HISS gives the O interstitial at the SiO2/Si0.75Ge0.25(110) interface (Si0.75Ge0.25 strained to Si) (3.3 Å into the amorphous SiO2 from interface 1, bonded to 2 Si at charge 0, bonded to 2 Si at charge -2) (remark: one site in one model; its rebonding leaves an atom further out short of a bond; not converged with the cell's size; the same calculation in HSE06 missed its lab check) an effective correlation energy U (charge -1) of 0.75 eV.
hybrid DFT (HSE06) gives an As vacancy near the interface of Al2O3 on As-terminated In0.5Ga0.5As(001) (3.8 Å into the In0.5Ga0.5As from interface 1, the upper As-terminated (001) face of In0.5Ga0.5As against Al2O3, at a site bonded to 2 Ga + 2 In) (remark: one site in one model; the defect moves or rebonds away from this site; includes a wider rearrangement of the stack; not converged with the cell's size; this method missed its lab check) an effective correlation energy U (charge -2) of -0.47 eV.
hybrid DFT (HSE06) predicts that N on O's site near the interface of amorphous Al2O3 on amorphous In3GaZn2O8 (0.2 Å into the amorphous Al2O3 from interface 1, at a site bonded to 3 Al) (remark: one site in one model; not converged with the cell's size; this method missed its lab check) has an effective correlation energy U (charge +1) of 0.23 eV.
DFT (r2SCAN) gives interstitial-type O defect near the boundary of non-crystalline HfO2 on non-crystalline Al2O3 (5.1 Å into the amorphous Al2O3 from interface 2, bonded to 2 O at charge +2, bonded to 3 Al at charge -2) (remark: one site in one model; includes a wider rearrangement of the stack; the defect moves or rebonds away from this site; not converged with the cell's size; the same calculation in HSE06 missed its lab check) an effective correlation energy U (charge -1) of -1.24 eV.
DFT (r2SCAN) gives interstitial-type Ga defect near the boundary of non-crystalline HfO2 on non-crystalline In3GaZn2O8 (3.5 Å into the amorphous HfO2 from interface 1, bonded to 5 O at charge +3, bonded to 1 Hf + 3 O at charge +1) (remark: one site in one model; not converged with the cell's size; the same calculation in HSE06 missed its lab check) an effective correlation energy U (charge +2) of -0.99 eV.
TASK gives a Si vacancy near the Si2N2O/Si(001) interface (0.9 Å into the Si from interface 1, at a site bonded to 2 N + 2 Si) (remark: one site in one model; a nearby site is lower; a lower state of another sort isn't counted; includes a wider rearrangement of the stack; the carrier is trapped on other atoms nearby; its rebonding leaves an atom further out short of a bond; the same calculation in HSE06 missed its lab check) an effective correlation energy U (charge +1) of 0.47 eV, an effective correlation energy U (charge 0) of 0.54 eV and an effective correlation energy U (charge -1) of 0.29 eV.
hybrid DFT (HSE06) predicts that substitutional nitrogen (N_O) near the interface in an amorphous HfO2-on-InGaZn4O7 stack, both layers amorphous (0.8 Å into the amorphous InGaZn4O7 from interface 2, at a site bonded to 1 Hf + 1 In + 2 Zn) (remark: one site in one model; includes a wider rearrangement of the stack; not converged with the cell's size; this method missed its lab check) has an effective correlation energy U (charge +4) of 1.23 eV, an effective correlation energy U (charge +3) of -0.40 eV, an effective correlation energy U (charge +2) of 0.25 eV and an effective correlation energy U (charge +1) of 0.06 eV.
TASK predicts that a near-interface V_Ga at HfO2/GaN(0001) (6.1 Å into the GaN from interface 1, the Ga face, (0001), of GaN against HfO2, at a site bonded to 4 N) (remark: one site in one model; the defect moves or rebonds away from this site; a broken-symmetry spin state; the same calculation in HSE06 missed its lab check) has an effective correlation energy U (charge +2) of -0.38 eV and an effective correlation energy U (charge +1) of -0.13 eV.
DFT (r2SCAN) gives N on Si's site near the interface of pseudomorphic Si0.75Ge0.25 on Si(001) (3.7 Å into the Si from interface 1, at a site bonded to 4 Si) (remark: one site in one model; the same calculation in HSE06 missed its lab check) an effective correlation energy U (charge 0) of 0.50 eV.
DFT (r2SCAN) gives Si in place of C close to the boundary between the SiO2 film and the 4H-SiC(1-100) substrate (5.6 Å into the 4H-SiC from interface 1, at a site bonded to 4 Si) (remark: one site in one model; the same calculation in HSE06 missed its lab check) an effective correlation energy U (charge +1) of 0.31 eV.
hybrid DFT (HSE06) gives an O vacancy near the interface of HfO2/SiO2 on Si(001) (model 2) (4.6 Å into the amorphous HfO2 from interface 3, the second interface of SiO2 with HfO2, at a site bonded to 3 Hf) (remark: one site in one model; not converged with the cell's size; a lower structure may be missing; this method missed its lab check) an effective correlation energy U (charge +1) of -0.23 eV.
hybrid DFT (HSE06) predicts that an H interstitial near where pseudomorphic Al0.5Ga0.5N meets the (0001) face of GaN (6.3 Å into the Al0.5Ga0.5N from interface 1, the Ga face, (0001), of GaN against Al0.5Ga0.5N, bonded to 1 Ga + 1 N at charge +1, bonded to 1 Al + 2 Ga at charge -1) (remark: one site in one model; the H stays a proton, with its electrons on the stack's own atoms; its depth differs with its charge; this method missed its lab check) has an effective correlation energy U (charge 0) of -1.78 eV.